First-principles data

Task: estimate the HSE06 on r²SCAN geometries result for a hydroxyl's O at interstitial H (charge +1) in InGaZnO4 quenched into the amorphous state at 3 K ps⁻¹ (remark: such values missed their lab check; a learned potential made the glass; some sites include a lasting rearrangement of the glass).
Answer: average absolute ¹⁷O quadrupole coupling constant C_Q for 26 sites 5.42 MHz, minimum absolute nuclear quadrupole coupling constant C_Q of oxygen-17 among 26 sites 2.72 MHz, ¹⁷O C_Q magnitude (max of 26 sites) 7.15 MHz, 1σ dispersion in the magnitude of C_Q (e²qQ/h) for ¹⁷O over 26 sites 1.06 MHz, mean absolute ¹⁷O NQCC (C_Q) for the 4 sites with a first coordination shell of 2 In and 1 Zn 5.62 MHz and mean absolute ¹⁷O NQCC (C_Q) for the 3 sites with a first coordination shell of 1 In and 1 Ga 5.45 MHz